Computed values

With B3LYP-D4/C-PCM, we obtain for the second transition state in the aqueous cleavage of the In-Sb bond of In(OH)2(H2O)-SbH2 (a cluster model of InSb) by acid hydrolysis with H3O⁺ (3 further explicit waters, etchant at 1 mol/L, hydrolysis; at this point: In-Sb breaks) a length of the In–Sb bond to the leaving group of 3.586 Å and a magnitude of the imaginary frequency ν‡ of 52 cm⁻¹. Calculations on the 1st intermediate of aq. In-Sb cleavage by HBr (InCl2(H2O)-SbH2, cluster model for InSb) (3 further explicit waters, etchant at 1 mol/L, its parts already together, a path on which the metal first binds the new group; at this point: with the bond whole and a new group other than water on the metal) with B3LYP-D4/C-PCM yield a length of the In–Sb bond to the leaving group of 2.794 Å, a new In–Br bond length of 2.610 Å and a ∠(new bond, bond to LG) of 124 °.